Computed values

| Crystal | System | Theory | Local magnetic moment in the atomic spheres of the Ti at 9.3 fs [Bohr magnetons] | Local magnetic moment in the atomic spheres of the Ti at 19.67 fs [Bohr magnetons] | Local magnetic moment in the atomic spheres of the Ti at 29.48 fs [Bohr magnetons] | Local magnetic moment in the atomic spheres of the Ti at 43.69 fs [Bohr magnetons] | Local magnetic moment in the atomic spheres of the Ti at 60.44 fs [Bohr magnetons] | Local magnetic moment in the atomic spheres of the Ti at 82.9 fs [Bohr magnetons] |
|---|---|---|---|---|---|---|---|---|
| initially bare TiN(100), then modified (N replaced by O: 2.8 per nm²) | recoil ejection of Ti from the surface, kick along the outward normal to the Ti atom, which has 3 Ti-N and 2 Ti-O bonds to the surface and lies 0.22 Å below the highest atom, 0.71 nm² cell at 0 K, one trajectory after a recoil of 8.224 eV | r²SCAN molecular dynamics | 0.84 | 1.31 | 1.65 | 2.00 | 2.30 | 2.42 |